{"formula": "InGaZnO4 (amorphous, low density, 5.53 g/cm³)", "case": "O atom (bonded to 2 In and 1 Ga; 2.63 Å from the defect) at interstitial H (charge -1; as a hydroxyl; nearest metals Zn at 2.4 Å, Zn at 2.5 Å, Zn at 2.6 Å, In at 3.3 Å and Ga at 3.4 Å)", "xc": "r2SCAN meta-GGA", "remark": "such values missed their lab check; a learned potential made the glass; it may ionize in a larger cell; metals trap two of the electrons, and in HSE06 such forms are almost never as stable as charge +1; includes a lasting rearrangement of the glass", "¹⁷O NMR quadrupolar coupling parameter C_Q [MHz]": 4.88, "asymmetry η_Q of the quadrupole coupling tensor": 0.56}
{"formula": "metathesis reaction MoOCl4 + SiH(CH3)3 → MoH(O)Cl3 + SiCl(CH3)3 in the gas phase", "xc": "ωB97M-V//ωB97X-D3(BJ)", "remark": "not checked against measurements", "Δ_rH(298 K) [kJ mol⁻¹]": -75.8, "Gibbs free energy of reaction at 100 °C and 1 bar [kJ mol⁻¹]": -82.1, "Gibbs free energy of reaction at 200 °C and 1 bar [kJ mol⁻¹]": -83.9, "Gibbs free energy of reaction at 300 °C and 1 bar [kJ mol⁻¹]": -85.8, "Gibbs free energy of reaction at 400 °C and 1 bar [kJ mol⁻¹]": -87.7}
{"formula": "NbPd2", "sg": "Immm", "case": "axes a < b < c", "xc": "r2SCAN meta-GGA", "a-axis length [Å]": 2.829, "length of lattice vector b [Å]": 3.928, "length of lattice vector c [Å]": 8.412}
{"formula": "the gas-phase dissociative electron attachment e⁻ + GeH2FCl → GeH2F⁻ + Cl", "xc": "B2GP-PLYP-D3(BJ)//ωB97X-D3(BJ)", "remark": "not checked against measurements", "thermochemical onset at 0 K [eV]": 2.21}
{"formula": "additional molybdenum atom in the amorphous La2O3 matrix", "case": "charge state q = +5, electron chemical potential at midgap, average over the cells' most stable sites", "xc": "r2SCAN+rVV10 on r2SCAN geometries", "remark": "not checked against measurements; a learned potential made the glass; the glass settled further in some cells", "solution energy relative to bulk Mo [eV]": -0.39, "E_sol (ref. free Mo atom) [eV]": -6.38}
{"formula": "a-SiO2 slab with 4.1 surface OH per nm²", "case": "reaction O-H* + HfCp2Cl2 → O-Hf(C5H5)Cl2* + CpH (HfCp2Cl2 = dichlorobis(cyclopentadienyl)hafnium) at a full inhibitor layer of (dimethylamino)trimethylsilane (bound by SiMe3(NMe2) + H* → SiC3H9* + C2H7N; 2.8 per nm²), 10 Pa gas pressure, 1.45 nm² cell", "xc": "transition-state theory on ωB97M-V//r2SCAN+rVV10", "remark": "not checked against measurements; a higher saddle may lie on the way; a spectator ligand has slipped on or left its metal; one patch of a glass that a learned potential made; the slab has a lower form; with estimated vibrations", "log10 k_fwd (k_fwd in s⁻¹, adsorbed reactant) at 250 °C": -28.0}
{"formula": "diamond-cubic germanium", "sg": "Fd-3m", "case": "Ga_Ge–V_Ge, μ_tot(q = -2) = 1 μB, μ_tot(q = -3) = 0 μB", "xc": "DD-r2SCAN", "remark": "depends on the cell's size; such barriers missed their lab check, and real ones can be far lower", "classical electron capture barrier at charge -2 from the configuration coordinate diagram [eV]": 0.01, "Marcus barrier for conduction-band electron capture by the -2 charge state [eV]": 0.03}
{"formula": "O at an interstitial site of the Σ9(221)[1-10] STGB in RuAl with the CsCl structure", "case": "GB solute coverage = 3.75 atoms nm⁻²", "xc": "r2SCAN meta-GGA", "shortest O-Al contact [Å]": 1.87, "shortest O-Ru contact [Å]": 2.09, "q_Bader(O solute) [e]": -1.42, "change in grain boundary normal expansion with respect to the clean boundary [Å]": 0.19}
{"formula": "polar orthorhombic (Pca21) HfO2 with Ce on 9.38% of the cation sites", "case": "stress-free, one quasi-random Hf29Ce3O64 cell, single domain, axis 1 the long one and 3 along the polarization as counted from fluorite", "xc": "GGA-PBEsol", "remark": "not checked against measurements", "elastic constant C44 [GPa]": 86, "elastic constant C55 [GPa]": 83, "elastic constant C66 [GPa]": 121}
{"formula": "gas-phase reaction Zr(tBu)Cl3 → ZrHCl3 + Me2C=CH2", "xc": "ωB97M-V//PBE0-D3(BJ)", "remark": "not checked against measurements", "single-step enthalpy barrier at 298 K [kJ mol⁻¹]": 118.5, "one-step free-energy barrier, ΔG‡, at T = 298 K and p = 1 bar [kJ mol⁻¹]": 120, "one-step free-energy barrier, ΔG‡, at T = 500 K and p = 1 bar [kJ mol⁻¹]": 120, "one-step free-energy barrier, ΔG‡, at T = 700 K and p = 1 bar [kJ mol⁻¹]": 119}
{"formula": "organosilicate glass (SiCOH) with CH3/Si = 2/3 (Si27C18O45H54 model)", "case": "reaction Si-CH3 + H2S → Si-SH + CH4 of one molecule with one Si-CH3 bond, reactant complex at a single typical site: bond length 1.85 Å, Si under attack with 3 O and 1 C neighbors, departing C with 3 H and 1 Si neighbors at 108°, 112° and 113° to the bond", "xc": "r2SCAN+rVV10", "remark": "the glass is a bond-switching model", "Si–C distance for the scissile bond (attacked to departing atom) [Å]": 1.85, "distance of the molecule's sulfur atom from the attacked silicon atom [Å]": 4.16, "separation of the migrating hydrogen from the molecule-derived sulfur [Å]": 1.34, "separation between the departing carbon and the hydrogen being transferred [Å]": 2.78}
{"formula": "aqueous half-reaction [WO(OH)3(H2O)2] + H⁺ + e⁻ ⇌ [W(OH)4(H2O)2]", "xc": "ωB97M-V/SMD//B3LYP-D4 with no outer waters", "remark": "this method missed its lab check; the method's mean absolute error on like measurements is 0.49 V", "E⁰ vs. standard hydrogen electrode [V]": -0.85}
{"formula": "first-layer C_Si antisite with one dangling bond and three C nearest neighbors close to the SiO2 interface on the polar surfaces of 4H-SiC (model 4)", "case": "1.1 Å into the 4H-SiC from interface 1, the Si face, (0001), of 4H-SiC against SiO2, Fermi level at the VBM of 4H-SiC, against H2 molecules", "xc": "r2SCAN meta-GGA", "remark": "one site in one model; not checked against measurements", "E_f from the H-passivated site, q = +1 [eV]": 0.67, "E_f from the H-passivated site, q = 0 [eV]": 1.72, "E_f from the H-passivated site, q = -1 [eV]": 4.60}
{"formula": "gaseous TeBr3⁻", "case": "singlet, anion of: tellurium tribromide", "xc": "ωB97X-D3(BJ)", "harm. freq. (mode 1/6, ascending) [1/cm]": 59, "harm. freq. (mode 2/6, ascending) [1/cm]": 80, "harm. freq. (mode 3/6, ascending) [1/cm]": 86, "harm. freq. (mode 4/6, ascending) [1/cm]": 166, "harm. freq. (mode 5/6, ascending) [1/cm]": 176, "harm. freq. (mode 6/6, ascending) [1/cm]": 266}
{"formula": "the aqueous cleavage of the Si-Si bond of Si(SiH3)(OH)F-SiH3 (a cluster model of silicon) by F⁻", "case": "3 further explicit waters, etchant at 1 mol/L, associative path", "xc": "DLPNO-CCSD(T)/CBS//B3LYP-D4 plus ωB97M-V/SMD solvation", "remark": "this method missed its lab check; in ωB97M-V/SMD it lies below a neighboring minimum, so is no barrier from that side", "ΔG_TS1 relative to the sum of the isolated reactants (Si–F bond making, T = 25 °C) [kJ mol⁻¹]": 14.8}
{"formula": "breaking of the In-P bond in a cluster model of InP, InCl2(H2O)-PH2, on reaction with H3PO4 in the aqueous phase", "case": "3 additional explicit water molecules, 1 M etchant, pathway in which the metal first binds the incoming group", "xc": "ωB97M-V/C-PCM//B3LYP-D4", "remark": "this method missed its lab check; the metal has fewer neighbors than in many solids, so may react far more easily than its film; the metal may hold too few waters; ωB97M-V's barriers on metals are below measured ones", "maximum Gibbs energy rise from the reactants or any minimum to a later transition state at 25 °C [kJ mol⁻¹]": 64.9, "log10(k_Eyring/s⁻¹) per bond at 25 °C with 1 mol/L etchant": 1.4}
{"formula": "atomic H adsorbed on Rh(211) precovered with 20.6 Si per nm²", "case": "1.07 nm² cell", "xc": "RPBE//rev-vdW-DF2", "remark": "the same calculation in rev-vdW-DF2 missed its lab check on clean surfaces; the surface itself rearranges; the layer rearranges into a lower form than its reference", "ΔE_form, H2(g) reference [eV]": -0.26, "adsorption energy difference from the bare surface (positive if weaker) [eV]": 0.17}
{"formula": "TaN (tantalum mononitride)", "sg": "P-6m2", "case": "WC prototype, isotropic in-plane tensile strain in (11-20), out-of-plane dimension relaxed", "xc": "r2SCAN meta-GGA", "strain along the plane normal under 0.8% biaxial strain [%]": -0.4, "strain along the plane normal under 2% biaxial strain [%]": -1.0, "strain along the plane normal under 4% biaxial strain [%]": -1.7, "strain along the plane normal under 6% biaxial strain [%]": -2.4, "strain along the plane normal under 8% biaxial strain [%]": -3.0, "strain along the plane normal under 10% biaxial strain [%]": -3.6}
{"formula": "pristine Ru(0001)", "case": "tetrakis(ethylmethylamido)hafnium adsorbed on a full inhibitor layer of (dimethylamino)trimethylsilane (bound by SiMe3(NMe2) → SiC5H14N* + ½ H2; 1.9 per nm²), 1.57 nm² of surface per supercell", "xc": "rev-vdW-DF2//r2SCAN+rVV10", "remark": "not checked against measurements", "energy of molecular adsorption, with negative values meaning bound [eV]": -0.61}
{"formula": "diamond cubic silicon", "case": "N_i defect, M_tot = 1 μ_B at q = 0, M_tot = 0 μ_B at q = -1, metastable state at q = 0", "xc": "DD-r2SCAN", "remark": "other motions may carry the capture; such barriers missed their lab check, and real ones can be far lower", "Marcus barrier height for hole trapping at the defect with charge -1 [eV]": 0.10}
{"formula": "reaction cyclo[CH(Si)CHCHCHCH]* → (Cp)* + Si* on Ni-terminated δ-Ni2Si(100) (axes b < a < c)", "xc": "harmonic transition-state theory on r2SCAN+rVV10//rev-vdW-DF2", "remark": "the same calculation in rev-vdW-DF2 missed its lab check on barriers", "base-10 logarithm of the forward reaction rate constant in s⁻¹ at 200 °C": 5.4, "base-10 logarithm of the forward reaction rate constant in s⁻¹ at 300 °C": 6.9, "base-10 logarithm of the forward reaction rate constant in s⁻¹ at 400 °C": 7.9}
{"formula": "HBr/a-HfO2 (coverage 5.0 nm⁻², clean starting surface)", "case": "periodic surface cell, 1.20 nm² in area", "xc": "HSE06//r2SCAN+rVV10", "remark": "a rebuilt layer, which a real surface needn't reach; one patch of a glass that a learned potential made", "vacuum level shift relative to the unmodified surface, referenced to the electrostatic potential deep in the slab [eV]": 0.90}
{"formula": "layered Ruddlesden-Popper perovskite Sr5Ti4O13", "case": "(001) film at 0% biaxial strain, space group Ccce, the ideal Ruddlesden-Popper cell's axes a ≤ b", "xc": "DFT-LDA", "remark": "not checked against measurements; functionals disagree on whether it's polar", "polarization estimated from nominal ionic charges [μC cm⁻²]": 0.0}
{"formula": "AbA–BcB stacking of bilayer MoSSe with its Se-Mo-S sheets in Se-to-Se contact", "case": "sites labeled bottom to top, uppercase for anions, carriers induced equally by top and bottom gates, Fermi-Dirac occupations at 300 K, frozen geometry", "xc": "r2SCAN+rVV10", "remark": "not checked against measurements", "fraction of the 2DHG in layer 1 from the bottom at sheet density p_s = 3×10¹³ cm⁻²": 0.47, "fraction of the 2DHG in layer 2 from the bottom at sheet density p_s = 3×10¹³ cm⁻²": 0.53, "fraction of the 2DHG in layer 1 from the bottom at sheet density p_s = 1×10¹³ cm⁻²": 0.46, "fraction of the 2DHG in layer 2 from the bottom at sheet density p_s = 1×10¹³ cm⁻²": 0.54, "fraction of the 2DHG in layer 1 from the bottom at sheet density p_s = 0.3×10¹³ cm⁻²": 0.45, "fraction of the 2DHG in layer 2 from the bottom at sheet density p_s = 0.3×10¹³ cm⁻²": 0.55}
{"formula": "second TS in the Ge-Si bond-breaking reaction of the SiGe model cluster GeH(OH)2-SiH3 with HF2⁻(aq)", "case": "3 further explicit waters, etchant at 1 mol/L, direct path with no adduct; at this point: 3 H transfers", "xc": "ωB97M-V/SMD//B3LYP-D4", "IAO-derived charge of the germanium center [e]": 1.52, "IAO charge q(Si) of the leaving atom [e]": -0.06}
{"formula": "gaseous Ir(thd)(CO)2⁺", "case": "doublet, cation of: dicarbonyl(2,2,6,6-tetramethyl-3,5-heptanedionato)iridium", "xc": "ωB97X-D3(BJ)", "Ir Hirshfeld charge [e]": 0.47, "Hirshfeld charge on the 2,2,6,6-tetramethyl-3,5-heptanedionato ligand [e]": 0.15, "Hirshfeld charge per carbonyl ligand [e]": 0.19, "Hirshfeld N_α − N_β for the Ir atom": 0.97, "Hirshfeld spin population on the 2,2,6,6-tetramethyl-3,5-heptanedionato ligand": 0.02, "Hirshfeld-integrated spin density on each CO fragment": 0.00}
{"formula": "a-Al2O3 slab with 7.2 surface OH per nm²", "case": "diethylzinc adsorbed, 1.11 nm² of surface per supercell", "xc": "r2SCAN+rVV10", "remark": "one patch of a glass that a learned potential made; the slab has a lower form", "minimum interatomic distance between Zn of the adsorbed molecule and O of the substrate surface [Å]": 2.32, "net Bader charge of the adsorbed molecule [e]": -0.03}
{"formula": "the bcc W(110) / about 10 Å of melt-quenched W2B / bcc W(110) junction", "case": "the lowest in energy of 3 small samples, listed from the bottom up, close-packed rows parallel", "xc": "PBEsol + SOC + Landauer transport", "remark": "the same calculation in r2SCAN missed its lab check on sharp joins of pure metals; a learned potential made the glass; the film has reacted with the leads", "Sharvin-corrected specific resistance [fΩ m²]": 3.17, "mean electron reflection probability [%]": 70.2, "ballistic Landauer conductance per unit area [×10¹⁵ S/m²]": 0.2214}
{"formula": "reaction Cu(acac)2* → Cu(acac)* + acac* on Al-terminated θ-CuAl2(001)", "case": "acac: acetylacetonate", "xc": "RPBE//rev-vdW-DF2", "remark": "this method puts whole depositions too far uphill; a bond is so stretched that an adsorbate may be little more than its pieces; the surface itself rearranges", "surface reaction energy ΔE, each adsorbate in its own cell [eV]": -1.47}
{"formula": "CoSi (cobalt monosilicide)", "sg": "P2_13", "case": "Sb_Si defect", "xc": "RPBE", "remark": "not checked against measurements", "formation energy relative to the most stable Sb site in the extreme Co-rich limit, where a native defect has zero formation energy [eV]": 0.00, "formation energy relative to the most stable Sb site in the extreme Si-rich limit, where a native defect has zero formation energy [eV]": 0.00, "E_f − E_f,min for Sb sites at mid-range chemical potentials [eV]": 0.00}
{"formula": "aqueous [ZrF6]²⁻", "case": "octahedral, singlet", "xc": "B3LYP-D4/C-PCM with no outer waters", "harmonic wavenumber of the highest-frequency mode [1/cm]": 545}
{"formula": "TiN(111)/orthorhombic Hf0.5Zr0.5O2/TiN(111) stack with 5.6 additional O atoms per nm²", "case": "interstitial B (1.6 Å into the orthorhombic Hf0.5Zr0.5O2 from the electrode's outer plane that the polarization points towards; nearest its centre are B at 0.0 Å, O at 1.5 Å and Ti at 2.2 Å) in a stack", "xc": "PBEsol on r2SCAN geometries", "remark": "atoms' shifts narrowly missed their lab check; one small model of the interface; the oxide has a head-to-head domain wall; includes a wider rearrangement of the stack; atoms move off their sites", "defect-induced initial-state O 1s CLS of a single atom at 1.5 Å from the centre of the defect [eV]": 0.28, "defect-induced initial-state Ti 2p CLS of a single atom at 2.2 Å from the centre of the defect [eV]": -0.30, "initial-state Ti 2p core-electron binding energy shift (ΔCEBE) induced by the defect on one atom lying 2.3 Å from its centre, the lower in value of 2 classes at that radius [eV]": -0.35, "defect-induced initial-state Ti 2p binding-energy shift for one atom 2.3 Å from the defect center (higher-valued of 2 site types at that distance) [eV]": -0.20, "defect-induced initial-state Hf 4f CLS of a single atom at 2.4 Å from the centre of the defect [eV]": -0.60, "defect-induced initial-state Hf 4f CLS of a single atom at 2.5 Å from the centre of the defect [eV]": -0.34}